Calculated properties

compound	symmetry	theory	result	experiment
ScMnSi	P-62m	r²SCAN+rVV10	ρ_calc 4.34 g cm⁻³; formation energy with respect to competing phases 8 meV/atom; cohesive energy per atom 4.85 eV per atom; D(EF) 0.56 per eV per atom	density = 4.44 g/cm³ (Fe2P type, X-ray density, X-ray diffraction)
TmAcO3	Pnma	DFT-r2SCAN	ρ_calc 9.57 g cm⁻³; formation energy with respect to competing phases -34 meV/atom	-
SrGe2	P-3m1	vdW-DF-cx	ρ_calc 5.19 g cm⁻³; formation energy with respect to competing phases -37 meV/atom; D(EF) 0.13 per eV per atom	-
CuMg2InS4	Pmn21	DFT-r2SCAN	ρ_calc 3.35 g cm⁻³; formation energy with respect to competing phases 28 meV/atom; cohesive energy per atom 3.82 eV per atom	-
MgAg3Sn	Cmcm	DFT-r2SCAN	ρ_calc 8.20 g cm⁻³; formation energy with respect to competing phases 45 meV/atom; cohesive energy per atom 2.77 eV per atom; D(EF) 0.27 per eV per atom	-
Sr2TmBiO6	P21/c	r²SCANh	ρ_calc 7.48 g cm⁻³; formation energy with respect to competing phases -58 meV/atom	-
Hf6Zr3N	Cmc21	DFT-r2SCAN	ρ_calc 10.84 g cm⁻³; formation energy with respect to competing phases 21 meV/atom; cohesive energy per atom 6.42 eV per atom; D(EF) 0.64 per eV per atom	-
PtGeS	Pca21	DFT-r2SCAN	ρ_calc 9.70 g cm⁻³; formation energy with respect to competing phases -213 meV/atom; cohesive energy per atom 4.85 eV per atom	-